Calculated properties

Within r2SCAN, HfTi4N4 (space group I4/m) is found to have a formation energy per atom of -1.76 eV atom⁻¹. MgSc2S3 (space group P-3m1) was studied in r2SCAN, from the optical spectrum, where its plasma frequency of the Drude term equals 3.19 eV.